First-principles data

We ran HSE06 on interstitial molybdenum in Al7BN8 (Cm) (atomically ordered alloy) and found that its nearest-neighbour distance d_NN of Mo (neighbour: B), charge -1 is 1.82 Å, its nearest-neighbour distance d_NN of Mo (neighbour: B), charge -2 is 1.85 Å and its nearest-neighbour distance d_NN of Mo (neighbour: B), charge -3 is 1.88 Å.